DFT results

[harmonic transition-state theory on r2SCAN+rVV10//rev-vdW-DF2] adsorbed SiH2Cl2 → adsorbed SiH2Cl + adsorbed Cl on Ni/Si-terminated NiSi(111) bearing 1.9 Me-amd ligands per nm², 1.54 nm² cell, Me-amd: N,N'-dimethylacetamidinate (remark: the same calculation in rev-vdW-DF2 missed its lab check on clean surfaces' barriers; an adsorbed state may be short-lived; the search may have missed a lower arrangement of the layer; getting through the layer probably has a higher barrier; an earlier saddle may be higher): log10 of the forward rate constant in s⁻¹ (200 °C) = 13.0, log10 of the forward rate constant in s⁻¹ (300 °C) = 12.7, log10 of the forward rate constant in s⁻¹ (400 °C) = 12.5
[transition-state theory with Eckart tunneling on ωB97M-V//ωB97X-D3(BJ)] gas-phase abstraction Ir(EtCp)(CO)2 + Cl → Ir(cyclo[C(CH2CH2)CHCHCHCH])(CO)2 + HCl (remark: not checked against measurements; the pair may be trapped as a complex): log10 of the rate constant in cm³ molecule⁻¹ s⁻¹ (100 °C, high-pressure limit) = -10.7, log10 of the rate constant in cm³ molecule⁻¹ s⁻¹ (200 °C, high-pressure limit) = -10.9, log10 of the rate constant in cm³ molecule⁻¹ s⁻¹ (300 °C, high-pressure limit) = -11.1, log10 of the rate constant in cm³ molecule⁻¹ s⁻¹ (400 °C, high-pressure limit) = -11.2
[rev-vdW-DF2] Ru(C2H4)Cl3* → RuCl3* + C2H4* on Al/Ru-terminated RuAl(110): Ru-C distance in the transition state (breaking bond) = 3.10 Å, magnitude of the transition state's imaginary frequency (rigid slab) = 84 cm-1, net Bader charge on the adsorbate in the transition state = -1.65 e, zero-point correction to the forward barrier = -0.04 eV
[DFT (r2SCAN)] H-decorated O vacancy near the interface of amorphous HfO2 on amorphous Al2O3, 1.9 Å into the amorphous HfO2 from interface 1 (remark: one site in one model; the defect moves or rebonds away from this site; a lower structure may be missing; not checked against measurements): passivation reaction energy (negative if exothermic) exchanging atoms with H2 molecules (Fermi level at mid-gap of amorphous HfO2) = 0.95 eV